Computed values

Formula  Space group  Case  Theory  Energy of formation [eV]
Li2MoOF5  Cm  neutral molybdenum on the lithium site (MoLi), 27-atom cell, from the pure elements  PBEsol  5.53